Calculated properties

## AlCoS7Y3(11-20) slab (space group P63), Y termination above YS, from the bulk band edges
HSE06 results
E_vac − E_VBM: 5.0 eV